Calculated properties

formula	space group	theory	remark	ratio of electrical conductivity to relaxation time along the highest-conductivity axis at 300 K without doping [×10¹⁸ per Ω m s]	ratio of electrical conductivity to relaxation time along the highest-conductivity axis at 600 K without doping [×10¹⁸ per Ω m s]	ratio of electrical conductivity to relaxation time along the highest-conductivity axis at 900 K without doping [×10¹⁸ per Ω m s]	intrinsic conductivity per relaxation time σ/τ at 300 K along the second most conductive axis [×10¹⁸ per Ω m s]	intrinsic conductivity per relaxation time σ/τ at 600 K along the second most conductive axis [×10¹⁸ per Ω m s]	intrinsic conductivity per relaxation time σ/τ at 900 K along the second most conductive axis [×10¹⁸ per Ω m s]
AgCuGeSe3	Cc	r2SCAN+SOC	The undoped crystal's own electrons and holes change the coefficient by 10 μV/K or more up to 10¹⁹ per cm³ at 300 K, up to 10²⁰ at 600 K and up to 10²⁰ at 900 K, and the second set's often at heavier doping and lower temperature too. Those values, of which some even have their sign reversed, hang on the gap, and on giving electrons and holes the same relaxation time. r2SCAN usually makes a gap too narrow. HSE06 gives these bands a gap of 0.41 eV	0.69	2.6	5.9	0.30	1.3	2.8